HSE06 on r2SCAN geometries run on amorphous Ga-Zn oxide (Ga:Zn = 1:5), Zn atom (bonded to 4 O at 1.94 to 2.03 Å) (the lower in coupling of 2 such), defect-free, quenched sample 5 (remark: such values missed their lab check; a learned potential made the glass) finished: quadrupole coupling C_Q of ⁶⁷Zn = 18.7 MHz
HSE06 on r2SCAN geometries run on a-InGaZnO (In:Ga:Zn = 2:1:3), Zn atom (bonded to 5 O; 3.17 Å from the defect) at two interstitial H from a split H2 (charge 0; as one H on metal and a hydroxyl; the metals nearest to either H are Zn at 1.7 Å, Zn at 1.8 Å, Zn at 2.2 Å, In at 2.6 Å and In at 2.8 Å) (remark: such values missed their lab check; a learned potential made the glass) finished: quadrupole coupling C_Q of ⁶⁷Zn = -21.7 MHz
HSE06 on r2SCAN geometries run on amorphous In-Zn oxide (In:Zn = 1:2), Zn atom (bonded to 5 O and 1 H; to 6 O without the defect; 1.72 Å from the defect) at interstitial H (charge -1; as H on metal; nearest metals Zn at 1.7 Å, Zn at 1.7 Å, Zn at 2.6 Å, Zn at 2.7 Å and Zn at 2.9 Å) (remark: such values missed their lab check; a learned potential made the glass; usually not the lowest form at this charge; includes a lasting rearrangement of the glass) finished: quadrupole coupling C_Q of ⁶⁷Zn = -23.6 MHz